BEEF-vdW on rev-vdW-DF2 geometries predicts that an ordered monolayer of the thiol C11H24OS (R-SH → RS* + H*, R = 11-hydroxyundecyl, H* on a surface anion) on clean Cu2O(111) (4.84 molecules per nm², 3 per cell) (remark: not checked against measurements; a non-stoichiometric surface may be more stable; the molecules pull a cation off the surface, and may etch it) has a reaction energy per molecule relative to the uncoated surface and gas-phase molecules (negative = favorable) of -2.21 eV.
r2SCAN+rVV10 on rev-vdW-DF2 geometries predicts that an ordered monolayer of the thiol C12H26S (R-SH → RS* + H*, R = dodecyl, H* on a surface anion) on bare rutile SnO2(110) (3.11 molecules per nm², 2 per cell) (remark: not checked against measurements; sensitive to the slab's thickness) has a reaction energy per molecule relative to the uncoated surface and gas-phase molecules (negative = favorable) of -2.95 eV.
optB88-vdW on rev-vdW-DF2 geometries gives an ordered monolayer of the phosphonic acid C12H27O3P (R-PO(OH)2 → RPO3* + H2, R = dodecyl) on adsorbate-free Ta(110) surface (5.21 molecules per nm², 2 per cell) (remark: not checked against measurements) a reaction energy per molecule relative to the uncoated surface and gas-phase molecules (negative = favorable) of -5.01 eV.
BEEF-vdW on rev-vdW-DF2 geometries gives an ordered monolayer of the sulfonic acid C12H26O3S (R-SO3H → RSO3* + ½ H2, R = dodecyl) on adsorbate-free Cu(111) surface (3.64 molecules per nm², 1 per cell) (remark: not checked against measurements) a reaction energy per molecule relative to the uncoated surface and gas-phase molecules (negative = favorable) of -1.22 eV and a φ (uncoated substrate) of 4.99 eV.
BEEF-vdW on rev-vdW-DF2 geometries gives an ordered monolayer of the carboxylic acid C3H6O2 (R-COOH → RCOO* + ½ H2, R = ethyl) on clean TiN(100) (3.2 molecules per nm², 2 per cell) (remark: not checked against measurements) a reaction energy per molecule relative to the uncoated surface and gas-phase molecules (negative = favorable) of -2.15 eV and a φ (uncoated substrate) of 3.14 eV.
BEEF-vdW on rev-vdW-DF2 geometries predicts that an ordered monolayer of the thiol C12H10S (R-SH → RS* + ½ H2, R = biphenyl-4-yl) on adsorbate-free Pt(111) surface (3.75 molecules per nm², 1 per cell) (remark: not checked against measurements) has a reaction energy per molecule relative to the uncoated surface and gas-phase molecules (negative = favorable) of -1.33 eV and a φ (uncoated substrate) of 5.91 eV.
r2SCAN+rVV10 on rev-vdW-DF2 geometries gives an ordered monolayer of the thiol C8H18S (R-SH → RS* + H*, R = octyl, H* on a surface anion) on adsorbate-free monoclinic WO3(001) surface (1.84 molecules per nm², 1 per cell) (remark: not checked against measurements; protons moved, so the layer isn't quite the equation's product) a reaction energy per molecule relative to the uncoated surface and gas-phase molecules (negative = favorable) of -1.54 eV.
optB88-vdW on rev-vdW-DF2 geometries gives an ordered monolayer of the phosphonic acid C4H11O3P (R-PO(OH)2 → RPO3H* + H*, R = butyl, H* on a surface anion) on bare α-Al2O3(0001) (5.11 molecules per nm², 1 per cell) (remark: not checked against measurements; protons moved, so the layer isn't quite the equation's product; includes a rearrangement of the surface) a reaction energy per molecule relative to the uncoated surface and gas-phase molecules (negative = favorable) of -3.97 eV.
optB88-vdW on rev-vdW-DF2 geometries predicts that an ordered monolayer of the silanetriol C12H12O3Si (O-H* + R-Si(OH)3 → O-Si(OH)2R* + H2O, R = biphenyl-4-yl) on α-SiO2(0001) (quartz) bearing 9.7 geminal Si-OH groups per nm² (3.25 molecules per nm², 2 per cell) (remark: not checked against measurements; the silanes aren't cross-linked) has a reaction energy per molecule relative to the uncoated surface and gas-phase molecules (negative = favorable) of -1.39 eV.
r2SCAN+rVV10 on rev-vdW-DF2 geometries gives an ordered monolayer of the thiol C2H6S (R-SH → RS* + H*, R = ethyl, H* on a surface anion) on bare anatase TiO2(101) (2.58 molecules per nm², 1 per cell) (remark: not checked against measurements; protons moved, so the layer isn't quite the equation's product) a reaction energy per molecule relative to the uncoated surface and gas-phase molecules (negative = favorable) of -1.02 eV.
r2SCAN+rVV10 on rev-vdW-DF2 geometries predicts that an ordered monolayer of the carboxylic acid C13H26O2 (R-COOH → RCOO* + H*, R = dodecyl, H* on a surface anion) on adsorbate-free monoclinic HfO2(001) surface (2.53 molecules per nm², 2 per cell) (remark: not checked against measurements; includes a rearrangement of the surface) has a reaction energy per molecule relative to the uncoated surface and gas-phase molecules (negative = favorable) of -3.76 eV.
r2SCAN+rVV10 on rev-vdW-DF2 geometries predicts that an ordered monolayer of the phosphonic acid C12H11O3P (R-PO(OH)2 → RPO3H* + ½ H2, R = biphenyl-4-yl) on adsorbate-free Mo(110) surface (3.58 molecules per nm², 1 per cell) (remark: not checked against measurements) has a reaction energy per molecule relative to the uncoated surface and gas-phase molecules (negative = favorable) of -3.55 eV and a φ (uncoated substrate) of 4.76 eV.
rev-vdW-DF2 predicts that an ordered monolayer of the carboxylic acid C7H6O2 (R-COOH → RCOO* + ½ H2, R = phenyl) on adsorbate-free Co(0001) surface (3.17 molecules per nm², 1 per cell) (remark: not checked against measurements) has a reaction energy per molecule relative to the uncoated surface and gas-phase molecules (negative = favorable) of -1.27 eV, an area-normalised energy of reaction between the uncoated substrate and the vapour (negative when exothermic) of -4.0 eV/nm² and a φ (uncoated substrate) of 5.23 eV.
optB88-vdW on rev-vdW-DF2 geometries predicts that an ordered monolayer of the thiol C12H26S (R-SH → RS* + ½ H2, R = dodecyl) on bare Rh(111) (5.36 molecules per nm², 1 per cell) (remark: not checked against measurements) has a reaction energy per molecule relative to the uncoated surface and gas-phase molecules (negative = favorable) of -3.09 eV.
rev-vdW-DF2 gives an ordered monolayer of the phosphonic acid C8H19O3P (R-PO(OH)2 → RPO3H* + ½ H2, R = octyl) on adsorbate-free Ru(0001) surface (4.54 molecules per nm², 2 per cell) (remark: not checked against measurements) a reaction energy per molecule relative to the uncoated surface and gas-phase molecules (negative = favorable) of -2.68 eV, an area-normalised energy of reaction between the uncoated substrate and the vapour (negative when exothermic) of -12.2 eV/nm² and a φ (uncoated substrate) of 5.34 eV.
r2SCAN+rVV10 on rev-vdW-DF2 geometries gives an ordered monolayer of the alkene C10H20 (Si-H* + R-CH=CH2 → Si-CH2CH2R*, R = octyl) on Si(111):H (1 H per topmost Si) (3.91 molecules per nm², 2 per cell) (remark: not checked against measurements) a reaction energy per molecule relative to the uncoated surface and gas-phase molecules (negative = favorable) of -2.10 eV.
optB88-vdW on rev-vdW-DF2 geometries gives an ordered monolayer of the alkyne C8H6 (Ge-H* + R-C≡CH → Ge-CH=CHR*, R = phenyl) on H-terminated Ge(100)-(2×1) (one H per dimer atom) (3.13 molecules per nm², 2 per cell) (remark: not checked against measurements) a reaction energy per molecule relative to the uncoated surface and gas-phase molecules (negative = favorable) of -2.38 eV.
BEEF-vdW on rev-vdW-DF2 geometries predicts that an ordered monolayer of the thiol C12H23F3S (R-SH → RS* + ½ H2, R = 12,12,12-trifluorododecyl) on adsorbate-free W(110) surface (4.04 molecules per nm², 2 per cell) (remark: not checked against measurements) has a reaction energy per molecule relative to the uncoated surface and gas-phase molecules (negative = favorable) of -2.95 eV and a φ (uncoated substrate) of 5.07 eV.
BEEF-vdW on rev-vdW-DF2 geometries gives an ordered monolayer of the phosphonic acid C8H19O3P (R-PO(OH)2 → RPO3H* + ½ H2, R = octyl) on bare Ag(111) (3.97 molecules per nm², 2 per cell) (remark: not checked against measurements) a reaction energy per molecule relative to the uncoated surface and gas-phase molecules (negative = favorable) of -1.23 eV and a φ (uncoated substrate) of 4.67 eV.
BEEF-vdW on rev-vdW-DF2 geometries gives an ordered monolayer of the phosphonic acid C8H19O3P (R-PO(OH)2 → RPO3H* + H*, R = octyl, H* on a surface anion) on bare wurtzite ZnO(10-10) (2.39 molecules per nm², 2 per cell) (remark: not checked against measurements; protons moved, so the layer isn't quite the equation's product) a reaction energy per molecule relative to the uncoated surface and gas-phase molecules (negative = favorable) of -3.43 eV.
optB88-vdW on rev-vdW-DF2 geometries gives an ordered monolayer of the thiol C18H38S (R-SH → RS* + H*, R = octadecyl, H* on a surface anion) on adsorbate-free monoclinic ZrO2(-111) surface (4.51 molecules per nm², 2 per cell) (remark: not checked against measurements; protons moved, so the layer isn't quite the equation's product) a reaction energy per molecule relative to the uncoated surface and gas-phase molecules (negative = favorable) of -3.22 eV.
optB88-vdW on rev-vdW-DF2 geometries gives an ordered monolayer of the phosphonic acid C18H39O3P (R-PO(OH)2 → RPO3H* + ½ H2, R = octadecyl) on adsorbate-free Au(111) surface (3.43 molecules per nm², 1 per cell) (remark: not checked against measurements; without the herringbone reconstruction) a reaction energy per molecule relative to the uncoated surface and gas-phase molecules (negative = favorable) of -2.57 eV.